First-principles data

- BiAsS3 [Pnma, #62]: r2SCAN+rVV10 c-axis hole effective mass 0.95 m₀, b-axis hole mass mh,b 1.0 m₀, hole effective mass along the a axis 1.2 m₀
- MgAl2Si6O16 [P1, #1]: DFT-r2SCAN hole mass mh at 8 degrees from [10−1] 14 m₀, mh* (28° from a*) 19 m₀
- α-PbO2-type TiO2: DFT-r2SCAN hole effective mass along the a axis 0.78 m₀, c-axis hole effective mass 3.0 m₀, b-axis hole mass mh,b 4.3 m₀ [measured: TiO2 (anatase, I41/amd): hole mass = 0.8 m_e]
- Li2CePN [I4/mcm, #140]: DFT-r2SCAN in-plane (ab) hole effective mass 37 m₀, c-axis hole effective mass 0.46 m₀